First-principles data

| crystal | functional | energy barrier for the surface reaction from the adsorbed initial state [eV] | transition-state energy relative to the gas-phase reactant [eV] |
|---|---|---|---|
| the reaction N2* → 2 N* on Cu(111) | RPBE//rev-vdW-DF2 | 4.53 | 4.59 |